First-principles data

Crystal, Space group, System, Functional, Remark, Result
"HfO2(-111) in its monoclinic phase, terminated by 2.3 terminal and 2.3 bridging OH per square nanometre, with OH then replaced by F at a density of 3.1 per square nanometre", -, "recoil ejection of HfF from the surface, whole-group outward normal kick of HfF (shared ligands counted), surface bonds 6 Hf-O + 1 F-Hf, Hf depth 2.01 Å below the highest atom, 1.31 nm² cell at 0 K", RPBE on r²SCAN geometries, not checked against measurements, unrelaxed removal energy of neutral HfF (all atoms fixed) 20.75 eV
monoclinic zirconium oxide, #14, "Ti-vacancy pair (Ti_Zr–V_O), charge +1, spin 1/2, on the O site with 3 Zr at a mean 2.09 Å, about C1 symmetry, nucleus: Ti with 6 O at 1.95 to 2.33 Å, part of the defect and with the most spin", HSE06, not checked against measurements, e²qQ/h of ⁴⁷Ti -39.5 MHz; EFG asymmetry parameter η 0.69
hexagonal lanthanum(III) oxide, -, "N-Si pair (N_O–Si_La), charge -1, spin 1/2, on the O site with 4 La at a mean 2.39 Å, about C1 symmetry, nucleus: Si with 3 O at 1.67 to 1.71 Å, 1 N at 1.70 Å and 1 La at 3.16 Å, part of the defect, 3.92 Å from the atom with the most spin", HSE06, this charge is never the stable one; the cell is far too small for this state; the isotropic part lacks core polarization, eigenvalue of A(²⁹Si) closest to zero -14.9 MHz; intermediate-magnitude principal value of the ²⁹Si hyperfine tensor -15.0 MHz; silicon-29 hyperfine interaction along the principal axis of strongest coupling -16.2 MHz
otherwise clean AlN(11-20), -, "reaction N2H4(g) + H* → N2H3* + H2(g) (exchange with a surface group; the molecule's H atom bonds to the surface group's H atom, and the rest of the molecule stays on the surface) at a surface Al atom, 1.07 nm² cell", rev-vdW-DF2//r²SCAN+rVV10, not checked against measurements, "energy of adsorption of the unreacted species (exothermic taken as negative) -2.35 eV; energy of the separated products relative to the separated reactants -1.43 eV; energy change on going from infinitely separated reactants to surface-bound products, before any desorb -1.60 eV; energy cost of releasing the product molecule from the surface into the gas phase 0.16 eV"